Computed values

| Formula | Symmetry | Theory | Result |
|---|---|---|---|
| tetragonal CaSc₄Au₅ | P4/mmm | DFT-r2SCAN | ρλ along the worst axis 21.2 ×10⁻¹⁶ Ω m² |
| tetragonal Y₂CoIrB₂N₂ | P4̄m2 | DFT-r2SCAN | ρλ along the worst axis 37.9 ×10⁻¹⁶ Ω m²; current spin polarization -1 % |
| rhombohedral Ni₃AuGe₆ | R3̄m | DFT-r2SCAN | ρλ along the worst axis 27.9 ×10⁻¹⁶ Ω m² |
| tetragonal Hf₄FeAl | P4/mcc | DFT-r2SCAN | ρλ along the worst axis 29.2 ×10⁻¹⁶ Ω m² |